Calculated properties

Pd₄Ru₂Sc₃Zr₃ [I4/mmm], +1.6% biaxial strain parallel to (110) / rVV10 / density of states within about 0.4 eV of the Fermi level 0.747 states/eV per atom / mean in-plane stress, positive in tension 3.304 GPa
Al₉Co₂Sr [P6/mmm] / rMS-RPBEl / density of states within about 0.4 eV of the Fermi level 0.199 states/eV per atom
AuF₄Mg [P2₁/c] / r2SCAN meta-GGA / density of states within about 0.4 eV of the Fermi level 0.283 states/eV per atom
Zr2Sn [P4/nmm] / DFT-LDA / density of states within about 0.4 eV of the Fermi level 0.839 states/eV per atom
ordered MnAl₀.₂₅In₀.₇₅ [I4/mmm] / DFT (PBEsol) / density of states within about 0.4 eV of the Fermi level 0.628 states/eV per atom / spin polarisation near the Fermi level -33.92 % / shear modulus (Hill average) 63.77 GPa / Young's modulus (Hill average) 161.0 GPa / highest zone-centre vibration of the computed cell 283.5 cm⁻¹ / largest spin moment on one atom 2.745 μB
FeIr₃ [P4/mmm], +2.25% biaxial strain parallel to (001) / PBEsol+SOC / density of states within about 0.4 eV of the Fermi level 1.108 states/eV per atom / largest spin moment on one atom 2.417 μB / largest orbital moment on one atom, in size 0.117 μB
NbRu₃ [R-3m] / WC / density of states within about 0.4 eV of the Fermi level 1.126 states/eV per atom
HfZrCo2Cd [C2] / LAK / density of states within about 0.4 eV of the Fermi level 0.821 states/eV per atom
CoMnNi₁₀ [C2/m] / DFT (PBEsol) / density of states within about 0.4 eV of the Fermi level 1.263 states/eV per atom / spin polarisation near the Fermi level -45.74 % / largest spin moment on one atom 3.042 μB
ordered TiS₁.₂₅Te₀.₇₅ [P3m1], +2.4% strain along the [11-20] axis, no transverse cell relaxation / r²SCAN+D3(BJ)-ATM / density of states within about 0.4 eV of the Fermi level 0.486 states/eV per atom / energy relative to the unstrained cell 3.960 meV/atom / uniaxial stress, positive in tension 2.461 GPa
Co₆Sc₃TiZr₂ [Cmmm] / DFT (PBEsol) / density of states within about 0.4 eV of the Fermi level 0.775 states/eV per atom / spin polarisation near the Fermi level 6.33 % / largest spin moment on one atom 0.627 μB
Hf₂N₆NbZr₃ [P-62m] / DFT-LDA / density of states within about 0.4 eV of the Fermi level 0.315 states/eV per atom
TiNb2Ru3 [P4/mmm] / optB86b-vdW / density of states within about 0.4 eV of the Fermi level 0.926 states/eV per atom
AsMn₂PSe₈ [P-1] / r²SCAN+SOC / density of states within about 0.4 eV of the Fermi level 0.284 states/eV per atom / largest spin moment on one atom 3.101 μB / largest orbital moment on one atom, in size 0.023 μB
Al₄Ir₆TaV [I4/mmm] / DFT-LDA / density of states within about 0.4 eV of the Fermi level 0.375 states/eV per atom
CoPt₃Si₈ [Pm-3m] / AM05 / density of states within about 0.4 eV of the Fermi level 0.184 states/eV per atom / energy of mixing from CoSi2 and PtSi2 in the Fm-3m structure -12.00 meV/atom
PtTeSe [P3m1] / r2SCAN meta-GGA / density of states within about 0.4 eV of the Fermi level 0.289 states/eV per atom / highest zone-centre vibration of the computed cell 196.2 cm⁻¹
Ge₃SiTa₄Ti₄ [Amm2], +1.2% biaxial strain parallel to (100) / r2SCAN meta-GGA / density of states within about 0.4 eV of the Fermi level 0.573 states/eV per atom / energy relative to the unstrained cell 5.726 meV/atom / mean in-plane stress, positive in tension 4.439 GPa
TiNbB4 [Pmma], 2 + 2 superlattice / r2SCAN meta-GGA / density of states within about 0.4 eV of the Fermi level 0.257 states/eV per atom
Co₂Fe₈GeSn [I4/mmm] / DFT (PBEsol) / density of states within about 0.4 eV of the Fermi level 0.867 states/eV per atom / spin polarisation near the Fermi level -6.72 % / shear modulus (Hill average) 79.23 GPa / Young's modulus (Hill average) 210.0 GPa / elastic constant C11 318.4 GPa / elastic constant C12 95.32 GPa
Pt3AuAl8 [Pm-3m] / rMS-RPBEl / density of states within about 0.4 eV of the Fermi level 0.363 states/eV per atom
Ag₂Hf₃Pd₆Zr [I4mm] / DFT (PBEsol) / density of states within about 0.4 eV of the Fermi level 0.428 states/eV per atom / highest zone-centre vibration of the computed cell 197.1 cm⁻¹ / energy of mixing from Hf2Pd3Ag and Zr2Pd3Ag in the P4mm structure -0.542 meV/atom
S₃Se₂Te₃Zr₄ [P3m1], cell parameters taken from Mo₄S₃Se₂Te₃ / r²SCAN+rVV10 / density of states within about 0.4 eV of the Fermi level 0.573 states/eV per atom
GaMn₄Si₄Zn₃ [Amm2], cell parameters taken from Mn₄Zn₃GaGe₄ / HSE06 hybrid DFT / density of states within about 0.4 eV of the Fermi level 0.239 states/eV per atom / spin polarisation near the Fermi level 8.67 % / largest spin moment on one atom 4.112 μB